Calculated properties

Within LAK on r2SCAN geometries, a Ga atom (bonded to 4 O; to 5 O without the defect; 2.03 Å from the defect) at an O vacancy (charge 0; the missing O was bonded to 1 In, 2 Ga and 1 Zn; nearest metals In at 1.6 Å, Ga at 2.0 Å, Zn at 2.1 Å, Ga at 2.2 Å and Zn at 3.6 Å) in amorphous mixed oxide of indium, gallium and zinc in the atomic proportions 1:3:2 (remark: such values missed their lab check; a learned potential made the glass) is found to have a quadrupole coupling C_Q of ⁷¹Ga of -14.9 MHz.
A surface Hf atom (bonded to 4 O, and to 3 F of the adsorbate; 0.8 Å below the adsorbate-free surface's top heavy atom) beside reacted MoF6 (split into F4Mo (on Hf and O) and 2 × F (on Hf)) on clean monoclinic HfO$_2$(001) surface (coverage 0.95 per nm²) was studied in r2SCAN ΔSCF on r2SCAN+rVV10 geometries (remark: its lab check passed, but had no case like this; the surface is metastable, as it has a lower form; other products may be lower; less sure for a transition metal in a compound), where its core-level Hf 4f7/2 binding-energy shift (relative to the substrate's own line) equals 0.30 eV, its initial-state part of the Hf 4f7/2 shift (relative to the substrate's own line) equals 0.01 eV and its final-state (screening) part of the Hf 4f7/2 shift (relative to the substrate's own line) equals 0.29 eV.
Within r2SCAN+rVV10, one triplet O2 molecule in Na$_2$Si$_2$O$_5$ glass (at one cell's bottleneck, in a ring of 4 Na, 2 Si and 6 O atoms, centred 1.42 Å from the nearest atom of the undisturbed glass, closest contact O to O 2.56 Å, at the transition state) (remark: a learned potential made the glass; bonds of the glass change; the search can miss sites where the gas takes an electron or reacts) is found to have a Bader charge of the molecule of -0.07 e, a share of the free molecule's spin that stays on it of 0.97, a bond length in the molecule of 1.224 Å, a largest displacement of an atom of the glass of 1.77 Å and a strain energy of the glass of 0.81 eV.
An N atom (in CH6AlN2; bonded to 2 H and N, and to Si of the surface) of the adsorbed product of the step O-AlMe2* + N2H4 → O-AlMe(NHNH2)* + CH4 (earlier: AlMe3 monomer binds at O-H and loses Me as CH4) on (101) surface of α-cristobalite SiO$_2$ with a single-silanol density of 4.9 nm⁻² (coverage 0.61 per nm²) was studied in HSE06 ΔSCF on r2SCAN+rVV10 geometries (remark: not checked against measurements; the product may have lower forms), where its core-level N 1s binding-energy shift (relative to N bonded to 2 H and N in gaseous N2H4) equals 1.19 eV.
Within LAK on r2SCAN geometries, an In atom (bonded to 5 O at 2.09 to 2.17 Å) (the lower in coupling of 2 such) in amorphous mixed oxide of indium, gallium and zinc in the atomic proportions 3:1:1 (defect-free, quenched sample 8) (remark: such values missed their lab check, which had only other elements; a learned potential made the glass) is found to have a quadrupole coupling C_Q of ¹¹⁵In of 137 MHz.
Within DFT (PBEsol), the band of the O-H stretch of OH bonded to Ga (one mode per cell) at the reacting site after the step O-H* + SiMe3(NMe2) → O-SiMe3* + HNMe2 on InGaZnO$_4$ (amorphous, surface OH: 6.9 nm⁻²) (1.2 nm² cell) (remark: not checked against measurements; one small patch, and a learned potential made the glass; the product may have lower forms) is found to have an infrared intensity (per cell, field normal to the surface) of 3.6 km/mol.
Within TASK on r2SCAN geometries, Se-doped InGaZnO$_4$ (R3m, 11.1% of Ga sites substituted, 1.4×10²¹ cm⁻³) (crystal with Ga and Zn in separate layers, periodic array of neutral dopants, at the undoped r2SCAN lattice, site symmetry m, no spin-orbit coupling) (remark: not checked against measurements; another form is close in energy, and other methods may prefer it) is found to have a calculated mean energy of the majority-spin Se p level in the gap (above the valence band edge) of 0.91 eV, a calculated bottom of the majority-spin Se p level in the gap (above the valence band edge) of 0.86 eV, a calculated top of the majority-spin Se p level in the gap (above the valence band edge) of 0.93 eV, a filling of the majority-spin Se p level in the gap of 100 % and a share on Se of the majority-spin Se p level in the gap of 44 %.
A substitutional Pd impurity at the Ti site in rutile TiO$_2$ (charge -2, spin 1, about D2h symmetry, nucleus: O with 3 Ti at 1.95 to 1.96 Å, 4.55 Å from the atom with the most spin, mean of 2 alike) was studied in PBEsol on HSE06 geometries, where its isotropic ¹⁷O hyperfine coupling a equals -1.04 MHz, its axial ¹⁷O hyperfine coupling b (A∥ = a + 2b) equals -0.58 MHz, its quadrupole coupling eQVzz/h of ¹⁷O equals 0.84 MHz and its net spin on the atom (in its Voronoi cell) equals 0.007 electrons.
Within LAK on r2SCAN geometries, an In atom (bonded to 6 O; 3.52 Å from the defect) at interstitial H (charge -1; as H on metal; nearest metals In at 1.8 Å, Zn at 1.9 Å, Ga at 2.3 Å, In at 2.6 Å and In at 3.5 Å) in amorphous mixed oxide of indium, gallium and zinc in the atomic proportions 2:3:1 (remark: such values missed their lab check, which had only other elements; a learned potential made the glass; usually not the lowest form at this charge; includes a lasting rearrangement of the glass) is found to have a quadrupole coupling C_Q of ¹¹⁵In of 246 MHz.
The vacancy–C complex (V$_{\mathrm{N}}$–C$_{\mathrm{B}}$) in cubic BN (charge +1, spin 1/2, about C3v symmetry, nucleus: N with 4 B at 1.52 to 1.57 Å, 4.09 Å from the atom with the most spin, mean of 3 alike) was studied in PBEsol on HSE06 geometries, where its isotropic ¹⁴N hyperfine coupling a equals 3.03 MHz, its axial ¹⁴N hyperfine coupling b (A∥ = a + 2b) equals 0.96 MHz, its quadrupole coupling eQVzz/h of ¹⁴N equals 0.27 MHz and its net spin on the atom (in its Voronoi cell) equals 0.016 electrons.
A substitutional Ni impurity at the Ga site in GaN (charge -1, 2 unpaired electrons, no free-carrier scattering, 1e20 defects/cm³) was studied in HSE06 (partly with r2SCAN force constants) + T-matrix and Boltzmann transport (remark: the same calculation in r2SCAN missed its lab check on dopants that give free carriers; the defect's scattering is probably a little low; leaves out scattering by the defect's spin or reorientation; from a small supercell, whose images affect the defect strongly), where its mean phonon-defect scattering rate from the force-constant change alone (1 THz) equals 0.24 ns⁻¹, its mean phonon-defect scattering rate from the force-constant change alone (1.5 THz) equals 1.4 ns⁻¹, its mean phonon-defect scattering rate from the force-constant change alone (2 THz) equals 5.6 ns⁻¹, its mean phonon-defect scattering rate from the force-constant change alone (3 THz) equals 56 ns⁻¹, its mean phonon-defect scattering rate from the force-constant change alone (4 THz) equals 65 ns⁻¹ and its mean phonon-defect scattering rate from the force-constant change alone (6 THz) equals 34 ns⁻¹.
Within r2SCAN meta-GGA, the vacancy–C complex (V$_{\mathrm{O}}$–C$_{\mathrm{Al}}$) in α-Al$_2$O$_3$ in R-3c (net spin 0 μB at charge +3 and 1 μB at charge +2, in a metastable form at charge +2) (remark: it has rearranged away from the named sites; one charge is never the lowest (negative U); an unsure charge correction; such energies were too low in their lab check) is found to have a vertical emission energy if radiative (electron capture at charge +3) of 2.35 eV, a vertical photoionization energy (electron release from charge +2) of 5.72 eV, a vertical emission energy if radiative (hole capture at charge +2) of 1.43 eV and a vertical photoionization energy (hole release from charge +3) of 4.80 eV.
Within HSE06-D3(BJ) on r2SCAN+rVV10 geometries, one Ne atom on free-standing graphene with a single C vacancy (remark: r2SCAN+rVV10 missed its lab check on the few such cases measured; a lower path may be missing; partly strain, at r2SCAN+rVV10's lattice constant) is found to have an energy relative to the free gas (at the transition state for passing through) of 7.03 eV and a barrier to pass through the sheet from its physisorption well of 7.06 eV.
a 6-atom manganese cluster on the bare (0001) face of β-Si$_3$N$_4$ (lowest flat-lying form) was studied in r2SCAN+rVV10 (remark: the program warned about an electronic state; the surface is metastable, as it has a lower form; the flat form isn't level), where its shortest Mn-Mn distance within the cluster equals 2.58 Å, its shortest distance to a surface N atom equals 1.96 Å, its net Bader charge on the cluster equals 4.17 e, its net Hirshfeld spin moment on the cluster equals 0.3 μB and its adhesion energy against the free cluster frozen in this shape (positive if bound) equals 17.78 eV.
The Ti–C complex (Ti$_{\mathrm{Hf}}$–C$_{\mathrm{O}}$) in ordered Hf$_{0.5}$Zr$_{0.5}$O$_2$ in Pc (polar orthorhombic phase, Hf and Zr in alternate (001) planes, charge +1, spin 1/2, on the O site with 2 Hf and 1 Zr at a mean 2.11 Å, about C1 symmetry, nucleus: Zr with 6 O at 2.03 to 2.28 Å and 1 C at 2.59 Å, 2.59 Å from the atom with the most spin) was studied in DD-PBE0 on HSE06 geometries (remark: hardly checked against measurements for such a metal; this charge is never the stable one; the isotropic part is numerically unsure by about 3 MHz; the isotropic part lacks core polarization), where its isotropic ⁹¹Zr hyperfine coupling a equals -71.7 MHz.
A substitutional N impurity at the O site in hafnon (HfSiO$_4$) (net spin 1 μB at charge +4 and 2 μB at charge +3) was studied in HISS (remark: it has rearranged away from the named sites; the same atoms are lower as another defect; one charge is never the lowest (negative U); the spin is unsure; such values missed their lab check), where its vertical emission energy if radiative (electron capture at charge +4) equals 4.23 eV and its vertical photoionization energy (hole release from charge +4) equals 3.97 eV.
Within transition-state theory on HSE06-D3(BJ)//r2SCAN+rVV10 with a ωB97M-V cluster correction, the reaction Si-H* + WF6 → Si-WF5* + HF (ligand exchange on a hydrogen-ended surface) on 4H-SiC(0001), with one H on each top Si atom (0.98 nm² cell) (remark: not checked against measurements; a lower path may exist; on the hexagonally stacked one of this polytype's two terraces) is found to have a log10 of the rate constant of crossing the barrier in s⁻¹ (from the adsorbed state, 300 °C) of -16.3 and a log10 of the rate constant of crossing the barrier in s⁻¹ (from the adsorbed state, 400 °C) of -12.0.
The removal of one surface atom as SiO(g) on asymmetric-dimer Si$_{0.5}$Ge$_{0.5}$(100)-p(2×2) dosed from the pristine state to 1.6 adsorbed O per nm² (1.23 nm² cell) was studied in r2SCAN+rVV10 (remark: not checked against measurements; a rebuilt layer, which a real surface needn't reach; an upper bound; one random arrangement of the alloy), where its removal energy (at the easiest site found, with any ligands taken from the surface) equals 4.50 eV.
HF-mediated Si-O bond rupture of Si(C(CH$_3$)$_3$)(OH)$_2$-OSiH$_3$ with H$_3$O⁺ in aqueous solution, a cluster model of a low-dielectric-constant film or silane monolayer (3 further explicit waters, etchant at 1 mol/L, its parts already together, associative path) was studied in ωB97M-V/C-PCM//B3LYP-D4 (remark: this method missed its lab check), where its Gibbs energy of the reactant complex relative to the separated reactants (25 °C) equals 19.7 kJ/mol, its Gibbs energy of the first transition state relative to the separated reactants (Si-F forms and 3 H transfers, 25 °C) equals 74.6 kJ/mol, its Gibbs energy of the first intermediate relative to the separated reactants (adduct, 25 °C) equals 34.8 kJ/mol, its Gibbs energy of the second transition state relative to the separated reactants (H transfer, 25 °C) equals 71.5 kJ/mol, its Gibbs energy of the second intermediate relative to the separated reactants (adduct, 25 °C) equals 53.4 kJ/mol and its Gibbs energy of the third intermediate relative to the separated reactants (adduct, 25 °C) equals 50.2 kJ/mol.
Within harmonic transition-state theory on r2SCAN+rVV10//rev-vdW-DF2, bond scission in SiH$_3$CH$_3$* giving SiH$_2$CH$_3$* + H* on Si-terminated tetragonal MoSi$_2$(112) after adsorption of an additional 16.9 Si atoms nm⁻² (1.24 nm² cell) (remark: the same calculation in rev-vdW-DF2 missed its lab check on clean surfaces' barriers; the layer has a lower arrangement that the search missed; the surface itself rearranges; counts from the reactant's rearranged layer) is found to have a log10 of the reaction probability per collision from the gas (300 °C) of -3.1.
The Si–Be complex (Si$_{\mathrm{C}}$–Be$_{\mathrm{C}}$) in C in Fd-3m (charge 0) was studied in r2SCAN meta-GGA (remark: such values missed their lab check; one k-point can split like atoms by about 0.3 eV), where its initial-state C 1s binding-energy shift from the perfect crystal (mean over 3 atoms 1.7 Å from the defect's centre) equals -0.83 eV, its initial-state C 1s binding-energy shift from the perfect crystal (mean over 3 atoms 2.4 Å from the defect's centre) equals -1.36 eV, its initial-state C 1s binding-energy shift from the perfect crystal (mean over 3 atoms 2.7 Å from the defect's centre) equals 0.75 eV, its initial-state C 1s binding-energy shift from the perfect crystal (mean over 2 atoms 2.9 Å from the defect's centre) equals -0.17 eV and its initial-state C 1s binding-energy shift from the perfect crystal (mean over 3 atoms 3.1 Å from the defect's centre) equals 0.52 eV.
CdTe:As (F-43m, N_As = 2.3×10²⁰ cm⁻³, 1.56% of Te sites) (periodic array of neutral dopants, at the undoped r2SCAN+rVV10 lattice, no spin-orbit coupling) was studied in TASK on r2SCAN geometries (remark: the same calculation in HSE06 missed its lab check), where its calculated change in the band gap (undoped host with as many holes in jellium) equals 0.008 eV, its rise of the absorption edge (undoped host with as many holes in jellium) equals 0.169 eV, its optical effective mass (undoped host with as many holes in jellium) equals 0.605 m_e and its unscreened plasma energy (undoped host with as many holes in jellium) equals 0.718 eV.
Within PBEsol on HSE06 geometries, the vacancy–Cl complex (V$_{\mathrm{O}}$–Cl$_{\mathrm{O}}$) in monoclinic ZrO$_2$ (charge 0, spin 1/2, on the O site with 3 Zr at a mean 2.09 Å and the O site with 3 Zr at a mean 2.09 Å, about C1 symmetry, nucleus: Zr with 6 O at 2.03 to 2.32 Å, 4.01 Å from the atom with the most spin) (remark: not checked against measurements; the sign means little, as η is near 1) is found to have a quadrupole coupling eQVzz/h of ⁹¹Zr of -40.4 MHz.
Within HSE06 hybrid DFT, Zr_S in free-standing monolayer 2H-MoS$_2$ (remark: such sites, shapes and spins missed their lab check) is found to have a net spin moment (charge +1) of 1 μB, a distance from the Zr atom to its nearest neighbour, S (charge +1) of 2.63 Å, a Bader charge of the Zr atom (charge +1) of 1.48 e, a net spin moment (charge 0) of 0.0 μB, a distance from the Zr atom to its nearest neighbour, Mo (charge 0) of 2.71 Å and a Bader charge of the Zr atom (charge 0) of 1.41 e.